Simulation summary

## ordered Hf0.25Zr0.75O2 (#38), pressure: 15 GPa
DFT-PBE results
longest O bond length in the first coordination shell: 2.077 angstrom
volume change: -7.175 %

## ordered Hf0.75Zr0.25O2 (#25), uniaxially strained by +2% along [010]
DFT-PBE results
longest O bond length in the first coordination shell: 2.098 angstrom
average transverse strain: -0.650 %

## ordered Ge0.75Si0.25O2 (#5), uniaxially strained by +1% along [100]
DFT-PBE results
longest O bond length in the first coordination shell: 1.769 angstrom
average transverse strain: -0.197 %

## CdZn2O3 (#8), uniaxially strained by +0.75% along [100]
DFT-PBE results
longest O bond length in the first coordination shell: 2.230 angstrom
average transverse strain: -0.280 %